Calculated properties

Task: estimate the DFT-r2SCAN result for the strontium palladium arsenide SrPd9As2 (I41/amd).
Answer: 400–700 nm absorption cross section per volume of a sphere in water in the small-particle limit 18 μm²/μm³ and 700–1350 nm absorption cross section per volume of a sphere in water in the small-particle limit 4.5 μm²/μm³

Task: estimate the DFT-r2SCAN result for BaMg2NiZn intermetallic (P4/mmm).
Answer: 400–700 nm absorption cross section per volume of a sphere in water in the small-particle limit 14 μm²/μm³ and 700–1350 nm absorption cross section per volume of a sphere in water in the small-particle limit 7.6 μm²/μm³